{"formula": "WMoSe4", "sg": "P-6m2", "case": "P-6m2 order with 50% unlike pairs", "xc": "mBEEF", "remark": "doubtful: it includes the strain energy of another functional's geometry", "energy difference ΔE with respect to the P-6m2 arrangement having 0% dissimilar-atom pairs [meV per atom]": -2.008}